Calculated properties

We ran r2SCAN ΔSCF on r2SCAN+rVV10 geometries on an N atom (in C2H6N; bonded to 2 C, and to Hf of the surface; N-C 1.47 Å, N-surface Hf 2.14 Å) of the adsorbed product of the step Hf(NMe2)3* → Hf(NMe2)2* + NMe2* (earlier: Hf(NMe2)4 dissociates at its bond to NMe2) on bare, unpassivated (-111) surface of the monoclinic polymorph of HfO2 (adsorption density 0.76 nm⁻²) (remark: not checked against measurements; the product may have lower forms) and found that its ΔE_B(N 1s) vs. N bonded to 2 C and 1 Hf in Hf(NMe2)4(g) is 0.03 eV, its initial-state component of the N 1s XPS chemical shift with respect to N bonded to 2 C and Hf in gaseous tetrakis(dimethylamido)hafnium is 1.37 eV and its screening component of ΔE_B(N 1s) vs. N bound to 2 C and Hf in TDMAH vapor is -1.34 eV.